Within DFT (PBEsol), the (100) surface of GaAl2BN4 in I-4 (4.2 Å film) is found to have an ionization potential (IP) of 5.35 eV. Within MACE-MPA-0 (machine-learned potential), neutral antisite Ga on the As sublattice (site 1 of 2) in Ga7P2As2Sb3 in Cm (42-atom cell, from the pure elements) is found to have a defect formation enthalpy ΔHf of 1.11 eV. Within HSE06 hybrid DFT, Ir4CuGa3(1 0 0) in I4/mmm (8.5 Å film) is found to have a theoretical Eg of 0.00 eV. A Be atom occupying a Ge lattice site in copper germanium telluride in Cm (1 in 5) was studied in DFT (PBEsol), where its energy of substitution equals -0.54 eV. Within DFT (PBEsol), a Pd atom occupying a Cu lattice site (next to 10 Cu and 2 Ge) in Cu8Ge in I4/mmm (1 in 24) is found to have an electronic density of states near the Fermi level (within about 0.4 eV) of 0.330 states/eV per atom. Within HSE06 hybrid DFT, the (001) surface of CrIrCo2 in Cmcm (4.0 Å film) is found to have a net magnetization of 1.92 μB per atom. Within HSE06 hybrid DFT, Ga2NP(1 1 0) in Pmc21 (12.1 Å film) is found to have an ionization potential (IP) of 5.75 eV. Within r2SCAN meta-GGA, Hf substituting for Np in NpN in Fm-3m (1 in 16) is found to have an electronic density of states near the Fermi level (within about 0.4 eV) of 0.880 states/eV per atom, a spin polarization near the Fermi level of 57.52 %, a total magnetization of the cell of 54.99 Bohr magnetons and a maximum site-projected spin moment of 3.151 Bohr magnetons.